Simulation summary

Formula, Space group, Case, Theory, Remark, Result
tetragonal ScFe2Ga4, "I4/mmm, tetragonal", under 2 GPa pressure, r²SCAN, -, electronic density of states near the Fermi level (within about 0.2 eV) 0.391 states/eV per atom; spin polarization around the Fermi energy -26.55 %; maximum local spin moment 2.361 μB
SrRh2SiGe, Cm, -, WC, doubtful: it includes the strain energy of another functional's geometry, formation energy from the elements -0.88 eV/atom
rhombohedral CrGaB2O6, "R-3, rhombohedral", spin spiral with a rotation angle of 120°, LDA, -, calculated Eg 1.96 eV
monoclinic AuSb3O6, "P2/m, monoclinic", -, r²SCAN, -, cell volume per atom 15.2 A^3/atom
rhombohedral Ta4Ge3P, "R-3m, rhombohedral", -, HSE, -, electronic density of states near the Fermi level (within about 0.2 eV) 0.290 states/eV per atom
trigonal MgCdHg2Se4, "P3m1, trigonal", -, PBEsol0, -, calculated minimum direct energy gap 1.113 eV
orthorhombic Zn4SSe3, "Amm2, orthorhombic", [010] axis strained uniaxially by -1%, GGA-PBEsol, -, average electron effective mass 0.11 m_0
monoclinic InAlBAs3, "Pm, monoclinic", "Pm chemical order, 56% hetero-pairs", r²SCAN, -, cell volume per atom 21.3 A^3/atom
tetragonal Ti6CoPt, "I4/mmm, tetragonal", under biaxial strain of +1% in the (001) plane, GGA-PBEsol, -, energy difference ΔE with respect to the unstrained lattice 1.932 meV/atom; mean in-plane stress σ∥ (positive = tensile) 1.996 GPa
GaB3NP3, Pm, -, r²SCAN, -, electronic density of states near the Fermi level (within about 0.2 eV) 0.060 states/eV per atom
tetragonal Ni9GeSb2, "P4/mmm, tetragonal", -, LDA, doubtful: it includes the strain energy of another functional's geometry, formation energy from the elements -0.23 eV/atom
hexagonal Sr4PdCuZn2, "P-6m2, hexagonal", -, HSE06+D3(BJ), -, formation energy from the elements -0.23 eV/atom
cubic HfCoPdIn, "F-43m, cubic", -, r²SCAN, doubtful, total magnetic moment per atom 0.44 μ_B/atom
KAgPbSe2, P2/c, -, r²SCAN, -, orientationally averaged effective hole mass (harmonic average) 0.798 m_0
NaBrF2, R-3m, at 10 GPa, HSE, -, average electron effective mass 0.71 m_0
tetragonal SO3, "P-421c, tetragonal", under 2 GPa pressure, HSEsol, -, calculated minimum direct energy gap 7.575 eV